When an isolated pair of neutral O and Mo atoms (lowest electronic state found, the interaction energy over the bare nuclei's repulsion) is calculated with scalar-relativistic r2SCAN (remark: not checked against measurements), the screening function at r = 0.15 Å is 0.341, the screening function at r = 0.2 Å is 0.267, the screening function at r = 0.25 Å is 0.210, the screening function at r = 0.3 Å is 0.165, the screening function at r = 0.35 Å is 0.131 and the screening function at r = 0.4 Å is 0.105. We ran ωB97M-V/SMD//B3LYP-D4 on the aqueous cleavage of the Si-Si bond of SiH2(OH)-SiH3 (a cluster model of silicon) by water (3 further explicit waters, in pure water, direct path with no adduct) (remark: this method missed its lab check) and found that its electronic energy of the reactant complex relative to the isolated reactants is -29.3 kJ mol⁻¹, its electronic energy of the first transition state relative to the separated reactants (Si-O forms, Si-Si breaks and H transfer) is 60.4 kJ/mol, its ΔE$_{elec}$ of the intermediate (bond ruptured, new substituent on the central atom) relative to infinitely separated reactants is 38.9 kJ mol⁻¹, its ΔE(TS2, 2 H transfers) relative to separated reactants is 43.4 kJ mol⁻¹ and its ΔE$_{elec}$ of the product complex vs. separated reactants is -127.3 kJ mol⁻¹. When C15 ScAl$_2$ is calculated with r2SCAN + Boltzmann transport (remark: this method missed its lab check), the electron mean free path at 295 K, ρλ/ρ$_{ph}$ is 8.70 nm and the current-weighted electron mean free path at 295 K is 9.64 nm. When the point defect Fe$_{Hf}$ in m-hafnium oxide (charge -1, 5 unpaired electrons, no free-carrier scattering, 1e20 defects/cm³, averaged over directions) is calculated with HSE06 (partly with r2SCAN force constants) + T-matrix and Boltzmann transport (remark: the same calculation in r2SCAN missed its lab check on dopants that give free carriers; the defect's scattering is probably a little low; leaves out scattering by the defect's spin or reorientation; the host's anharmonic force constants fit less well than usual), the lattice thermal conductivity κ$_L$ at 200 K is 17.3 W/mK, the lattice thermal conductivity κ$_L$ at 400 K is 8.66 W/mK and the lattice thermal conductivity κ$_L$ at 600 K is 5.98 W/mK. When an O atom (neighbours Zn at 2.06 Å (which has 4 O), In at 2.09 Å (5 O), In at 2.12 Å (3 O), In at 2.17 Å (5 O); 2.53 Å from the defect) at an O vacancy holding one H (charge -1; as H on metal; the missing O was bonded to 1 In, 1 Ga and 1 Zn; nearest metals Ga at 1.8 Å, Zn at 1.9 Å, In at 2.6 Å, Ga at 2.8 Å and Ga at 3.4 Å) in InGaZnO$_4$ (amorphous, low density, 5.53 g/cm³) is calculated with HSE06 ΔSCF on r2SCAN geometries (remark: not checked against measurements; a learned potential made the glass; metals trap two of the electrons, and in HSE06 such forms are almost never as stable as charge +1; without the cell's charged background, about 0.2 eV higher per unit of positive charge), the XPS chemical shift ΔE$_b$ of the O 1s level relative to its mean in the defect-free film is 0.37 eV. When a free-standing (110) nanofilm (thickness 1.21 nm) of cubic NiAl (nickel monoaluminide) in Pm$\bar{3}$m (6 atomic layers, with 8.6 F atoms/nm² adsorbed in an ordered layer on the top face) is calculated with PBEsol on rescaled r2SCAN geometries (remark: not checked against measurements), the fluorine adsorption energy ΔE$_{ads}$ per adatom (referenced to ½ F$_2$, negative if favorable, without zero-point correction) is -3.68 eV. We ran r2SCAN + SOC + Boltzmann transport with a constant mean free path on hexagonal Ir$_3$ZrB$_4$ in P6$_3$/m (r2SCAN structure) (remark: not checked against measurements) and found that its transverse ordinary magnetoresistance Δρ/ρ$_0$ (three-axis mean, B × mean free path = 100 T·nm) is 0.87 %, its transverse ordinary magnetoresistance Δρ/ρ$_0$ (three-axis mean, B × mean free path = 1000 T·nm) is 30 %, its longitudinal orbital magnetoresistance Δρ/ρ at Bℓ = 100 T nm, averaged over three axes is 0.49 % and its longitudinal orbital magnetoresistance Δρ/ρ at Bℓ = 1000 T nm, averaged over three axes is 18 %. When the point defect S$_{Ni}$ in orthorhombic NiSi (nickel monosilicide) in Pnma is calculated with LAK + defect scattering theory (remark: not checked against measurements), the direction-averaged residual resistivity per atomic percent in the dilute limit is 29.6 μΩ cm per at.%. When the reaction BH2* → BH* + H* (decomposition of an adsorbed fragment; the group's H moves to a surface Ge atom that is three or more bonds from its site, and its B atom bonds to a surface Ge atom that is bonded to its site) at the two atoms of one dimer (Ge-BH2 and Ge-H) on otherwise clean Ge(001)-2x1 strained in plane by +1.5% (2.64 nm² cell) is calculated with rev-vdW-DF2//r2SCAN+rVV10 (remark: r2SCAN+rVV10 missed its lab check on barriers; the surface rearranged as it relaxed), the forward activation energy is 1.61 eV and the reverse barrier is 1.02 eV. When P-doped wurtzite Al$_{0.67}$Sc$_{0.33}$N (4.17% anion substitution) (stress-free, one quasi-random Al32Sc16P2N46 cell) is calculated with HSE06 (remark: not checked against measurements), the a-axis lattice parameter is 3.288 Å and the unit-cell edge c is 5.058 Å. When the third intermediate in the aqueous cleavage of the Ge-O bond of Ge(OH)F2-OGe(OH)3 (a cluster model of GeO2) by OH⁻ (3 further explicit waters, etchant at 1 mol/L, associative path; at this point: adduct) is calculated with B3LYP-D4/C-PCM, the Ge-O bond distance (bond to the leaving group) is 1.791 Å. When a C atom (bonded to 3 H and C; one of 6 alike) of gaseous bis(tert-butyl)tellurium (Te(tBu)2) (isolated molecule) is calculated with RPBE ΔSCF on r2SCAN+rVV10 geometries (remark: its lab check passed, but lacked some of these elements), the E$_B$(C 1s) (E$_{vac}$ = 0, calibrated to one experimental line) is 290.26 eV and the shift in C 1s core ionisation energy relative to carbon attached to 4 H in CH$_4$ gas is -0.58 eV. We ran r2SCAN+rVV10 on the reaction N-H* + Ru(tmm)(CO)3 → N-Ru(CO)3(tmm·H)* (Ru(tmm)(CO)3 = tricarbonyl(trimethylenemethane)ruthenium) at a full inhibitor layer of benzoic acid (bound by PhCOOH + NH2* → C7H5O2* + NH3; 4.3 per nm²), less one molecule per cell, on amorphous Si$_3$N$_4$ with 4.3×10¹⁴ cm⁻² NH$_2$ and 4.3×10¹⁴ cm⁻² NH (1.16 nm² cell) (remark: not checked against measurements; its edge-sharing tetrahedra may be unusually reactive; one patch of a glass that a learned potential made; the slab has a lower form) and found that its ΔE$_r$ for forming the adsorbed products from the non-interacting reactants is 1.68 eV. When the gas-phase reaction Hf(N(CH3)2)3Cp + C6H5OH → Hf(OC6H5)(N(CH3)2)2Cp + HN(CH3)2 (second reactant: a molecular model of a phenolic hydroxyl; surface modeled: an oxidised carbon mask, or a resist) is calculated with r2SCAN-D4//ωB97X-D3(BJ) (remark: not checked against measurements), the enthalpy change from reactants to products at 298 K is -84.4 kJ mol⁻¹. When the Al$_{Si}$-V$_{N}$ associate in orthorhombic Si$_2$N$_2$O (disilicon dinitride oxide) in Cmc2$_1$ (charge +1, spin 1/2, about C1 symmetry, nucleus: Si with 1 O at 1.62 Å and 3 N at 1.71 to 1.75 Å, 2.89 Å from the atom with the most spin) is calculated with HSE06 (remark: this charge is never the stable one; not fully relaxed; the isotropic part lacks core polarization), the Si-29 contact hyperfine constant is -13.1 MHz and the anisotropic HF interaction constant b for ²⁹Si (defined by A∥ = a + 2b) is -1.30 MHz. We ran PBE0-D3(BJ)//ωB97X-D3(BJ) on the gas-phase reaction Si(CH3)3(NHSi(CH3)3) + HOSiH2OSiH2OH → Si(CH3)3(OSiH2OSiH2OH) + Si(CH3)3(NH2) (path: proton relay through the neighboring OH; second reactant: a molecular model of a pair of neighbouring silanols; surface modeled: silica) (remark: not checked against measurements; the direct proton transfer may be lower; part of the path wasn't followed, so the barrier may be higher) and found that its activation enthalpy at 298 K relative to the separated reactants on the singlet surface is 50.4 kJ mol⁻¹.